DFT results

At the EAM (force field) level, Co2TiAg (space group Pmm2) (remark: doubtful: it relaxed to a cell whose proportions differ from the given one's by over 8%) shows a volume of 14 Å³/atom.
According to RPBE, BaAl2TiO6 (space group I-42m) has a volume of 11 Å³/atom.